First-principles data

1. NaCeCl4 (P-1): r2SCAN+U electrons per atom (filled shells, Ce 5d) 1.5, electrons per atom (filled shells, Ce 4f) 1.2, band centre from the valence band top (filled shells, Ce 4f) -0.23 eV, electrons per atom (filled shells, Cl 3p) 5.5, band centre from the valence band top (filled shells, Cl 3p) -2.91 eV
2. cubic Cl3KMg: r²SCAN electrons per atom (filled shells, K 3p) 6.0, band centre from the valence band top (filled shells, K 3p) -11.67 eV, electrons per atom (filled shells, Cl 3p) 5.8, band centre from the valence band top (filled shells, Cl 3p) -1.46 eV
3. triclinic C39H31NO4S (P1, no. 1): r2SCAN+rVV10 electrons per atom (filled shells, N 2p) 3.4, band centre from the valence band top (filled shells, N 2p) -4.47 eV, electrons per atom (filled shells, S 3p) 1.5, band centre from the valence band top (filled shells, S 3p) -7.46 eV
4. orthorhombic FLaO (Pnma, no. 62): r²SCAN electrons per atom (filled shells, F 2p) 5.5, band centre from the valence band top (filled shells, F 2p) -3.77 eV
5. monoclinic NbO8P2Pb (C2/m, no. 12): r²SCAN electrons per atom (filled shells, Pb 6s) 1.9, band centre from the valence band top (filled shells, Pb 6s) -7.64 eV, electrons per atom (filled shells, Pb 6p) 0.7, band centre from the valence band top (filled shells, Pb 6p) -6.03 eV, electrons per atom (filled shells, Nb 4d) 2.8, band centre from the valence band top (filled shells, Nb 4d) -5.15 eV
6. monoclinic CoLi4O6Pt (C2, no. 5): r2SCAN+U electrons per atom (filled shells, Co 3d) 6.9, band centre from the valence band top (filled shells, Co 3d) -4.03 eV, electrons per atom (filled shells, Pt 5d) 7.6, band centre from the valence band top (filled shells, Pt 5d) -3.81 eV, electrons per atom (filled shells, O 2p) 5.1, band centre from the valence band top (filled shells, O 2p) -3.35 eV
7. LaGe5 (Immm): r²SCAN electrons per atom (filled shells, Ge 4p) 2.5, band centre from the Fermi level (filled shells, Ge 4p) -3.32 eV
8. hexagonal B6BrCs3H12Se4 (P63mc, no. 186): r²SCAN electrons per atom (filled shells, Cs 5p) 6.0, band centre from the valence band top (filled shells, Cs 5p) -7.14 eV, electrons per atom (filled shells, B 2p) 2.6, electrons per atom (filled shells, H 1s) 1.0, band centre from the valence band top (filled shells, H 1s) -3.63 eV, electrons per atom (filled shells, Se 4p) 4.1
9. monoclinic Ag3Bi2Se6Sn (C2/m, no. 12): r²SCAN electrons per atom (filled shells, Ag 4d) 9.8, band centre from the Fermi level (filled shells, Ag 4d) -3.88 eV, electrons per atom (filled shells, Bi 6s) 2.0, band centre from the Fermi level (filled shells, Bi 6s) -10.85 eV, electrons per atom (filled shells, Bi 6p) 2.3, electrons per atom (filled shells, Sn 5s) 1.7
10. rhombohedral NpO6Pb2Sr (R3, no. 146): r2SCAN+U electrons per atom (filled shells, Pb 6s) 1.9, band centre from the valence band top (filled shells, Pb 6s) -5.61 eV, electrons per atom (filled shells, Pb 6p) 0.9, band centre from the valence band top (filled shells, Pb 6p) -2.78 eV, electrons per atom (filled shells, Np 6d) 1.7, band centre from the valence band top (filled shells, Np 6d) -3.42 eV
11. tetragonal BCoHfRu2 (P4/mmm, no. 123): r²SCAN electrons per atom (filled shells, Hf 5d) 2.7, band centre from the Fermi level (filled shells, Hf 5d) -2.80 eV, electrons per atom (filled shells, Co 3d) 7.7, band centre from the Fermi level (filled shells, Co 3d) -2.42 eV, electrons per atom (filled shells, Ru 4d) 7.3, band centre from the Fermi level (filled shells, Ru 4d) -2.77 eV
12. orthorhombic Au3Sn2Sr3 (Cmcm, no. 63): r²SCAN electrons per atom (filled shells, Au 5d) 9.7, band centre from the Fermi level (filled shells, Au 5d) -4.63 eV, electrons per atom (filled shells, Sn 5s) 1.7, band centre from the Fermi level (filled shells, Sn 5s) -7.32 eV, electrons per atom (filled shells, Sn 5p) 3.5, band centre from the Fermi level (filled shells, Sn 5p) -2.41 eV